First-principles data

PBE0-D3(BJ)//ωB97X-D3(BJ) predicts that the gas-phase dissociative ionization e⁻ + RhCl3 → RhCl2 + Cl⁺ + 2 e⁻ (remark: not checked against measurements; a ground state's spin is unsure) has a reaction threshold energy from thermochemistry at 0 K of 14.98 eV. r2SCAN meta-GGA predicts that the (S_O + H_i) complex in α-quartz SiO2 (charge +1, atom: S with 1 H at 1.37 Å, 2 Si at 2.17 to 2.19 Å and 1 O at 2.80 Å, part of the defect) has a net Bader charge on S in the ground state of -0.86 e. HSE06 on r2SCAN geometries predicts that a Zn atom (bonded to 4 O; 3.69 Å from the defect) at interstitial H (charge -1; as a hydroxyl; nearest metals Zn at 2.3 Å, In at 2.6 Å, Ga at 2.7 Å, In at 2.8 Å and Ga at 2.8 Å) in amorphous oxide with a metal composition of In:Ga:Zn = 1:1:4 (remark: such values missed their lab check; a learned potential made the glass; it may ionize in a larger cell; metals trap two of the electrons, and in HSE06 such forms are almost never as stable as charge +1) has a ⁶⁷Zn quadrupole coupling constant (C_Q) of 23.9 MHz. RPBE//r2SCAN+rVV10 predicts that diamond (100) surface, initially bare with (2×1) symmetric dimers, with 4.0 × 10¹⁴ O atoms/cm² adsorbed (1.01 nm² slab cell) (remark: a rebuilt layer, which a real surface needn't reach; its electronic state is in doubt; r2SCAN+rVV10 missed its lab check on level shifts; r2SCAN+rVV10's magnetism here may be an artefact) has an E_vac(modified) − E_vac(unmodified), each relative to the potential deep in the slab of 0.95 eV.